Computed values

Mn12Ge5 (R32) was studied in r2SCAN, where its mean atomic volume equals 15 Å3/atom.
Within r2SCAN, WSrN3 (P1) is found to have an ionisation energy of a hydrogen-like donor of 127.6 meV, an aB* of a hydrogen-like donor of 3.37 angstrom and a static relative permittivity εr screening a point charge of 16.3.
The (112) surface of Mn2Fe3Al3 (Immm) was studied in r2SCAN, where its surface energy σ equals 1.9 J m-2.
Within r2SCAN, Ta2SiC (P63/mmc) is found to have a total magnetic moment per atom of 0.0 Bohr magnetons per atom.
Within r2SCAN, the (201) facet of PtIrLa3 (C2/m) is found to have a surface energy σ of 0.8 J m-2.
The (01-15) facet of BaCs6Br8 (R-3) was studied in r2SCAN+rVV10, where its surface energy σ equals 0.2 J m-2.
The (111) surface of Au2TiAl (Fm-3m) was studied in PBEsol, where its surface energy σ equals 1.3 J m-2.
1T-HfS2 (P-3m1) was studied in r2SCAN+D4, where its modulus of elasticity in shear equals 24 GPa and its E equals 59 GPa.